At the r2SCAN level, near-interfacial H_i defect in an a-ZrO$_{2}$/a-Al$_{2}$O$_{3}$ stack (1.9 Å into the amorphous ZrO2 from interface 2, bonded to 1 O at charge +1, bonded to 2 Zr at charge -1) (remark: one site in one model; shallow levels aren't counted) shows a lowest-formation-energy charge state with the Fermi level at the valence band edge of amorphous ZrO$_{2}$ of 1 e and a most stable charge state when E$_{F}$ lies at the CBM of a-ZrO$_{2}$ of -1 e.